Calculated properties

Crystal; Space group; Method; E_b^exc of the direct-exciton ground state [eV]; Energy of the lowest optically active exciton [eV]
ZrSnBr8; P2; HSE06+BSE; 1.343; 2.195